First-principles data

Sr5Ge3/3C-SiC(001) by DFT-r2SCAN -> γ_int 1.58 J/m²
Al2O3(100) (C2/m) on top of Au(100) (Fm-3m) by r2SCAN+rVV10 (remark: this method missed its lab check) -> film material's bulk k-value (static, out-of-plane) 8.03, electronic contribution to the film material's bulk dielectric constant along the normal 3.01
Fm-3m Al(111) on Fm-3m CdO(100) by r2SCAN+rVV10 -> minimum atom–atom distance between film and substrate 1.85 Å, interface dipole barrier 0.74 eV
Fd-3m MgSc2S4(110) on Pnma GeSe(001) by r2SCAN+rVV10 -> work per unit area to separate the interface into two free surfaces 0.51 J/m², minimum atom–atom distance between film and substrate 2.26 Å, interface dipole barrier 0.29 eV
Cu(111) on ZnO(10−10) (wurtzite structure) by r2SCAN+rVV10 -> interfacial spacing d 2.05 Å
PtSi(011) (Pnma) contact to SnO2(101) (P4_2/mnm) by r2SCAN+rVV10 with HSE06 band edges (remark: this method failed a lab check: a barrier's change between two metals on one substrate) -> electron barrier height -0.28 eV, hole barrier height 3.13 eV
InOF(100) (Fddd) on top of GaP(110) (F-43m) by r2SCAN+rVV10 -> work per unit area to separate the interface into two free surfaces 1.20 J/m², minimum atom–atom distance between film and substrate 1.59 Å, interface dipole barrier 0.62 eV
MgZr deposited on amorphous ZrO2 by DFT-r2SCAN (remark: a learned potential made the glass; this method failed a lab check: effective work function on HfO₂) -> Φ_m,eff 3.623 eV
Sr-terminated SrZrO3(101) with a Nb(110) overlayer by r2SCAN+rVV10 with HSE06 band edges -> electron barrier height 0.82 eV
I41md TaAs(101) on Cm B4C(010) by r2SCAN+rVV10 with HSE06 band edges (remark: this method failed a lab check: a barrier's change between two metals on one substrate) -> electron barrier height 2.11 eV, hole barrier height 1.68 eV
Fm-3m HfN(100) on Fm-3m PbS(100) by r2SCAN+rVV10 -> minimum atom–atom distance between film and substrate 2.50 Å, interface dipole barrier -2.01 eV
F-43m AlSb(110) on I-42d CdSnAs2(110) by r2SCAN+rVV10 (remark: not checked against measurements) -> E_v(AlSb) - E_v(CdSnAs2) 0.23 eV, E_c(AlSb) - E_c(CdSnAs2) 1.48 eV
CoPt(001) (P4/mmm) on top of Cu2CdSiTe4(001) (I-42m) by r2SCAN+rVV10 (remark: this method failed a lab check: work of separation) -> work per unit area to separate the interface into two free surfaces 1.84 J/m²
ZrO2(110) (Fm-3m)/BiO2(100) (C2/c) interface by r2SCAN+rVV10 with HSE06 band edges -> E_v(ZrO2) - E_v(BiO2) 0.15 eV, E_c(ZrO2) - E_c(BiO2) 2.84 eV
CdAs2O6(10-10) (P-31m) on top of Tl2PtCl6(100) (Fm-3m) by r2SCAN+rVV10 -> work per unit area to separate the interface into two free surfaces 0.20 J/m², minimum atom–atom distance between film and substrate 3.02 Å, interface dipole barrier -0.16 eV
(110)-oriented WSi2 contact on (111)-oriented silicon, with aluminum substituted for silicon at the interface, 1.95×10¹⁴ cm⁻² by DFT-HSE06 (remark: the contact is strongly strained; an idealized interface; the same calculation in r2SCAN failed its lab check) -> site energy w.r.t. the main interface site (substitutional, bulk-like Si) 1.45 eV, dopant energy on the Si lattice site in the third Si atomic layer from the interface, relative to the primary interface site 1.12 eV, E_rel (Si site, WSi2 atomic layer 2, main interface site = 0) 0.00 eV, energy change on moving the impurity from the main interface site to the Si site in the bulk of WSi2 0.42 eV
YAs/AlGaAs2(110) by r2SCAN with HSE06 band edges (remark: this method failed a lab check: a barrier's change between two contacts on one III–V crystal; this method failed a lab check: a barrier's change between two nitrides or other such compounds on Si or Ge) -> electron barrier height 1.16 eV, hole barrier height 0.58 eV
β-Al1.25In0.5Ga0.25O3/β-(AlxGa1−x)2O3 (x = 0.125) grown on β-Al1.25In0.5Ga0.25O3(010) by a dielectric-dependent hybrid+SOC (remark: this method failed a lab check: barrier for holes) -> E_v(β-Al1.25In0.5Ga0.25O3) - E_v(β-Al0.25Ga1.75O3) -0.188 eV
Pd3S(110) (Cmcm) on top of GaN(110) (F-43m) by r2SCAN+rVV10 -> minimum atom–atom distance between film and substrate 2.10 Å, interface dipole barrier 0.02 eV
film of amorphous Hf0.6Y0.4O1.8 on Si by r2SCAN with hybrid band edges (remark: a learned potential made the glass; this method failed its lab check) -> conduction-band offset ΔE_c (Hf0.6Y0.4O1.8 minus Si) 1.60 eV, valence-band offset ΔE_v (barrier for holes from Si into Hf0.6Y0.4O1.8) 3.505 eV
VP(10-10) (P6_3/mmc) on top of Ta2C(10-10) (P-3m1) by r2SCAN+rVV10 -> work per unit area to separate the interface into two free surfaces 4.31 J/m², minimum atom–atom distance between film and substrate 2.27 Å, contact potential 0.54 eV
film of amorphous Dy0.7Ga0.3O1.5 on GaN by dielectric-dependent PBE0 (remark: a learned potential made the glass; 4f levels left out) -> theoretical band gap of the dielectric 5.471 eV
monolayer MoTe2 on TaS2 by r2SCAN+rVV10 -> work of adhesion W_adh for rigid separation 0.350 J/m², height of the monolayer above the substrate surface 3.456 Å, contact work function 6.090 eV, ΔE_vac on adding the sheet -0.982 eV
2D heterostructure SnSe/MoSeS by HSE06 with r2SCAN's spin-orbit shift -> theoretical energy gap of MoSeS 1.938 eV, theoretical energy gap of SnSe 1.510 eV